Computed values

La1 Ni2 Si2, (100) surface slab, about 8 Å thick (on the ordered crystal's own axes), with Sr for the outermost La; PBEsol; mean distance to the nearest neighbour 2.405 Å; height between the outermost atoms 6.433 Å; distance from a replaced site to the nearest atom of the rest of the film 3.200 Å